DFT-r2SCAN gives an ordered alloy with arsenic at a site fraction x = 1/8 on the phosphorus sublattice of InP (F-43m, no. 216) (neutral In8P7As supercell, space group F-43m, uniaxial tension along [111], all other stress components relaxed) a distance between the In-P neighbours that the load stretches most (at 12.5% tensile strain) of 2.817 Å, a distance between the In-P neighbours that the load stretches most (at 15% tensile strain) of 2.906 Å, a distance between the In-P neighbours that the load stretches most (at 16.4% tensile strain) of 2.969 Å, a distance between the In-P neighbours that the load stretches most (at 17.5% tensile strain) of 3.020 Å, a distance between the In-P neighbours that the load stretches most (at 18.8% tensile strain) of 3.092 Å and a distance between the In-P neighbours that the load stretches most (at 20% tensile strain) of 3.174 Å.